DFT results

We ran r2SCAN+rVV10//rev-vdW-DF2 on the reaction Al(hfac)(CH3)* → Al(hfac)* + CH3* on Rh(100) (hfac: hexafluoroacetylacetonate) (remark: the same calculation in rev-vdW-DF2 missed its lab check) and found that its activation energy from the adsorbed reactant is 0.65 eV. When the reaction Ru(C2H5)Cp(CO)2* → RuCp(CO)2* + C2H5* on Ru(10-15) precovered with 8.9 O per nm² (cell cross-section 1.69 nm^2) is calculated with RPBE//rev-vdW-DF2 (remark: the layer rearranges into a higher form than its reference, and a lower one may exist; the layer has a lower arrangement that the search missed; the program warned about an electronic state; the search may have missed a lower arrangement of the layer), the activation energy from the adsorbed reactant is 1.25 eV. We ran RPBE//rev-vdW-DF2 on the reaction Ir(C2H4)2(Cp)* → Ir(cyclo[CCHCHCHCH])(C2H4)2* + H* on Ir(100) and found that its activation energy from the adsorbed reactant is 0.74 eV and its transition-state level on the energy profile, with the gas-phase reactant as zero is 0.83 eV. When the reaction MoO2(acac)2* → MoO(acac)2* + O* on Mo(110) precovered with 4.6 O per nm² (1.75 nm² cell, acac: acetylacetonate) is calculated with rev-vdW-DF2 (remark: this method missed its lab check on clean surfaces' barriers; the barrier may be too high, as the path starts above the reactants' lowest state; the saddle has no imaginary mode on a rigid slab), the activation energy from the adsorbed reactant is 0.57 eV and the transition-state level on the energy profile, with the gas-phase reactant as zero is -4.94 eV.